formula; case; functional; largest displacement in the slab (as the SiF2 comes clear) [Å]
Si0.5Ge0.5(100) (2×1), H-capped on every dimer atom, with 4.9 nm⁻² of the H exchanged for F; recoil ejection of SiF2 from the surface, recoil: 5.502 eV to whole SiF2, direction: outward normal, Si-Si bonds to surface: 2, depth of group's Si below highest atom: 3.01 Å, cell: 1.22 nm², temperature: 0 K, one trajectory; r2SCAN molecular dynamics; 0.63